- Ca4N2HCl in R-3m: HSE12 calculated smallest valence-to-conduction band gap at the same k-point 3.566 eV